DFT results

Compound & Case & Functional & Remark & A$_{iso}$(¹⁷O) [MHz] & Principal ¹⁷O hyperfine coupling constant of smallest magnitude [MHz] & Principal ¹⁷O hyperfine coupling constant of intermediate magnitude [MHz] & Principal value of A(¹⁷O) with the largest magnitude [MHz] \\
\hline
amorphous InGaZnO4 (cooled at 3 K/ps) & O atom (neighbours Zn at 1.92 Å (which has 4 O), In at 2.05 Å (5 O), In at 2.13 Å (6 O); 3.24 Å from the defect) at an O vacancy holding one H (charge 0; as H on metal; the missing O was bonded to 1 In, 1 Ga and 2 Zn; nearest metals Ga at 2.0 Å, In at 2.1 Å, Zn at 2.1 Å, Ga at 2.9 Å and Zn at 3.3 Å) & r2SCAN & not checked against measurements; a learned potential made the glass; this form is never the stable one in HSE06 & -37.3 & -20.9 & -21.5 & -69.4 \\